compound  space group  system  method  result
AgInRuH6  P312  -  GGA-PBEsol  lowest zone-center optical phonon frequency (negative if imaginary) 61.34 1/cm; average electronic part of the relative permittivity 9.437; isotropically averaged refractive index n(λ → ∞) 3.072
Cs₅CuO₂Te  P4/mmm  under an applied pressure of 1 GPa  MACE-MPA-0 (machine-learned potential)  V/N 37.1 Å³/atom
SrMgZnGa₂  I4̄m2  biaxially strained by +0.75% in the (110) plane  HISS  V/N 22.5 Å³/atom
InGaSTe₂  Cc  biaxially strained by -1% in the (001) plane  r²SCAN  V/N 31.4 Å³/atom